{"compound": "hydroxylated monoclinic HfO2(-111), with 2.3 terminal OH and 2.3 bridging OH per nm²", "system": "Hf atom (in Cl2HHfO; bonded to O and 2 Cl, and to 3 O of the surface) of the adsorbed product of the step O-HfCl3* + H2O → O-HfCl2(OH)* + HCl (earlier: HfCl4 binds at O-H and loses Cl as HCl), coverage 0.76 per nm²", "method": "r2SCAN ΔSCF on r2SCAN+rVV10 geometries", "remark": "its lab check passed, but had no case like this; the product may have lower forms; less sure for a transition metal in a compound", "Hf 4f7/2 chemical shift referenced to the substrate's own Hf 4f7/2 line [eV]": 0.53, "initial-state Hf 4f7/2 chemical shift referenced to the substrate signal [eV]": 0.31, "final-state (screening) contribution to the Hf 4f7/2 binding energy shift from the substrate line [eV]": 0.22}